ωB97M-V/C-PCM//B3LYP-D4 predicts that cleavage of the Ti–N bond in TiF₃-NHTi(OH)₃ by HO₂⁻ in aqueous solution, the O-O bond of the attacking HO₂⁻ staying whole, TiF₃-NHTi(OH)₃ modelling oxidized Ti nitride surfaces (with 3 extra explicit water molecules and 1 M etchant, route where the new group first attaches to the metal) (remark: this method missed its lab check; includes the metal's uptake of water; the metal may hold too few waters; forms with a further bridge, which can be much lower, were left out) has a ΔG of the reactant complex vs. separated reactants (25 °C) of -159.6 kJ/mol, a relative Gibbs energy of TS1 (Ti-O formation, 25 °C, separated reactants taken as zero) of -122.6 kJ/mol, a Gibbs energy change at 25 °C from the separated reactants to the first intermediate (bond uncleaved, metal bearing a new group other than water) of -142.3 kJ/mol, a relative free energy of the second transition structure (H transfer) at 25 °C, with the sum of the isolated reactants set to zero of -126.1 kJ/mol, a ΔG(IM2) relative to isolated reactants (bond unbroken, new metal-bound group other than H₂O, T = 25 °C) of -159.4 kJ/mol and a Gibbs free energy of TS3 (2 H transfers) relative to the separated reactants at 25 °C of -155.8 kJ/mol.

r2SCAN with spin–orbit coupling + a Boltzmann size-effect model gives D1a WNi₄ (orientation-averaged, single crystal, diffuse surface scattering (p = 0)) (remark: not checked against measurements; its bulk resistivity comes from a calculation that missed its lab check) a line resistivity at 295 K (5 nm CD, aspect ratio 1) of 59.3 micro-ohm cm, a line resistivity at 295 K (10 nm CD, aspect ratio 1) of 44.7 micro-ohm cm, a line resistivity at 295 K (20 nm CD, aspect ratio 1) of 37.5 micro-ohm cm and a line resistivity at 295 K (50 nm CD, aspect ratio 1) of 33.4 micro-ohm cm.